Calculated properties

Task: estimate the hybrid DFT (HSE06) result for osmium at the indium position (OsIn) in bixbyite In₂O₃ [Ia-3] (charge +3, spin 1, on the In site with 6 O at a mean 2.19 Å, about C2 symmetry, nucleus: In with 6 O at 2.10 to 2.34 Å, 3.41 Å from the atom with the most spin, mean of 2 alike).
Answer: ¹¹⁵In nuclear quadrupole coupling constant 187 MHz, quadrupole asymmetry parameter 0.63, site spin magnetisation (Voronoi-cell integration) 0.009 electrons, Ns↑ − Ns↓ in the atom's PAW sphere 0.004 electrons, p-projected spin magnetization within the atom's PAW sphere 0.005 electrons and d-projected spin magnetization within the atom's PAW sphere 0.002 electrons